{"formula": "C6H18ClN3O7S", "sg": "P31c", "xc": "r²SCAN+rVV10", "bulk modulus K [GPa]": 32}